| Formula | Symmetry | Theory | Result |
|---|---|---|---|
| CuHfSiP | P4/nmm, No. 129 | DFT-r2SCAN | electrons per atom (filled shells, P 3p) 4.0; band centre from the Fermi level (filled shells, P 3p) -4.68 eV |
| CoZnP2O7 | P2_1/c, No. 14 | r²SCAN+U | electrons per atom (filled shells, Zn 3d) 10; band centre from the valence band top (filled shells, Zn 3d) -4.46 eV; electrons per atom (filled shells, Co 3d) 7.2; band centre from the valence band top (filled shells, Co 3d) -2.31 eV; electrons per atom (filled shells, P 3p) 1.1; band centre from the valence band top (filled shells, P 3p) -6.12 eV |
| CuRh5 | P4/mmm, No. 123 | DFT-r2SCAN | electrons per atom (filled shells, Rh 4d) 8.2; band centre from the Fermi level (filled shells, Rh 4d) -3.06 eV; electrons per atom (filled shells, Cu 3d) 9.7; band centre from the Fermi level (filled shells, Cu 3d) -2.76 eV |
| IrTi6As2 | P-62m, No. 189 | DFT-r2SCAN | electrons per atom (filled shells, As 4p) 3.9; band centre from the Fermi level (filled shells, As 4p) -4.14 eV |
| AuPd3Sb8 | R-3, No. 148 | DFT-r2SCAN | electrons per atom (filled shells, Sb 5p) 3.3; band centre from the Fermi level (filled shells, Sb 5p) -3.26 eV |
| GaCu6Ba2Si | R-3m, No. 166 | DFT-r2SCAN | electrons per atom (filled shells, Ba 5p) 6.0; band centre from the Fermi level (filled shells, Ba 5p) -13.76 eV; electrons per atom (filled shells, Cu 3d) 9.8; band centre from the Fermi level (filled shells, Cu 3d) -3.13 eV; electrons per atom (filled shells, Ga 4s) 1.5; band centre from the Fermi level (filled shells, Ga 4s) -6.60 eV |
| TlNaK2F6 | Fm-3m, No. 225 | DFT-r2SCAN | electrons per atom (filled shells, K 3p) 6.0; band centre from the valence band top (filled shells, K 3p) -10.22 eV; electrons per atom (filled shells, Tl 6s) 0.6; band centre from the valence band top (filled shells, Tl 6s) -4.34 eV; electrons per atom (filled shells, Tl 6p) 0.5; band centre from the valence band top (filled shells, Tl 6p) -2.14 eV |
| GaRhTa | P6_3/mmc, No. 194 | DFT-r2SCAN | electrons per atom (filled shells, Ga 4p) 2.3; band centre from the Fermi level (filled shells, Ga 4p) -3.90 eV |
| La5Ir2Ge | I4/mcm | DFT-r2SCAN | electrons per atom (filled shells, Ge 4s) 1.4; band centre from the Fermi level (filled shells, Ge 4s) -7.89 eV; electrons per atom (filled shells, Ge 4p) 3.1; band centre from the Fermi level (filled shells, Ge 4p) -1.65 eV |
| BiInRuO6 | P-31c | DFT-r2SCAN | electrons per atom (filled shells, In 5p) 0.7; band centre from the Fermi level (filled shells, In 5p) -3.97 eV; electrons per atom (filled shells, Ru 4d) 5.5; band centre from the Fermi level (filled shells, Ru 4d) -4.34 eV; electrons per atom (filled shells, O 2p) 4.8; band centre from the Fermi level (filled shells, O 2p) -3.09 eV |
| SnZn2Rh5B2 | P4/mbm, No. 127 | DFT-r2SCAN | electrons per atom (filled shells, Rh 4d) 8.4; band centre from the Fermi level (filled shells, Rh 4d) -3.10 eV; electrons per atom (filled shells, Zn 3d) 10; band centre from the Fermi level (filled shells, Zn 3d) -7.42 eV; electrons per atom (filled shells, Sn 5s) 1.2; band centre from the Fermi level (filled shells, Sn 5s) -9.01 eV |
| Sb(SO4)(OH)·H2O | P2_1/c, No. 14 | r²SCAN+rVV10 | electrons per atom (filled shells, Sb 5s) 1.7; band centre from the valence band top (filled shells, Sb 5s) -5.52 eV; electrons per atom (filled shells, Sb 5p) 1.4; band centre from the valence band top (filled shells, Sb 5p) -4.25 eV; electrons per atom (filled shells, H 1s) 0.3; band centre from the valence band top (filled shells, H 1s) -7.28 eV |